Computed values

## B2 IrAl
r2SCAN meta-GGA results
root-mean-square Fermi velocity: 7.39 10⁵ m/s
plasma frequency along a: 4.38 eV
plasma frequency along b: 4.38 eV
plasma frequency along c: 4.38 eV

## W2ReRh3 (P2/m)
r2SCAN meta-GGA results
root-mean-square Fermi velocity: 5.48 10⁵ m/s

## Ni7Si (P4/mmm)
r2SCAN meta-GGA results
root-mean-square Fermi velocity: 2.38 10⁵ m/s
plasma frequency along a: 3.77 eV
plasma frequency along b: 3.77 eV
plasma frequency along c: 2.64 eV

## ScHf3Al8 (No. 160)
r2SCAN meta-GGA results
root-mean-square Fermi velocity: 3.38 10⁵ m/s
plasma frequency along a: 2.47 eV
plasma frequency along b: 2.47 eV
plasma frequency along c: 2.55 eV

## Hf2Ni (No. 140)
r2SCAN meta-GGA results
root-mean-square Fermi velocity: 2.22 10⁵ m/s
plasma frequency along a: 1.87 eV
plasma frequency along b: 1.87 eV
plasma frequency along c: 2.29 eV

## WIr2 (Pnma)
r2SCAN meta-GGA results
root-mean-square Fermi velocity: 4.32 10⁵ m/s
plasma frequency along a: 3.27 eV
plasma frequency along b: 2.60 eV
plasma frequency along c: 2.64 eV

## MoRu5Al7 (No. 129)
r2SCAN meta-GGA results
root-mean-square Fermi velocity: 5.14 10⁵ m/s
plasma frequency along a: 4.74 eV
plasma frequency along b: 4.74 eV
plasma frequency along c: 0.83 eV

## W2Co3Si (No. 194)
r2SCAN meta-GGA results
root-mean-square Fermi velocity: 2.12 10⁵ m/s
plasma frequency along a: 2.66 eV
plasma frequency along b: 2.66 eV
plasma frequency along c: 3.32 eV